compound  space group  system  functional  remark  result
Sr2TiSnO6  I4/m  -1.6% axial strain in the [100] direction  rigid-ion Morse (force field)  doubtful: this method may have relaxed the cell to another structure than the given one  lowest Γ-point phonon frequency excluding acoustic modes (imaginary reported as negative) 42.57 cm-1
Hg4Se3S  P-43m  +1.2% biaxial strain parallel to (001)  PBE+D3(BJ)  -  average volume per atom 29.0 A^3/atom
Mg4SeTe3  P3m1  -0.5% biaxial strain in the (0001) plane  PBE  -  out-of-plane strain normal to (0001) 0.425 %
delta-Pd2Al3  P-3m1  +3% biaxial strain in the (11-20) plane, other dimensions held  PBE  -  density of states N(E) averaged over approximately EF ± 0.2 eV 0.243 states/eV per atom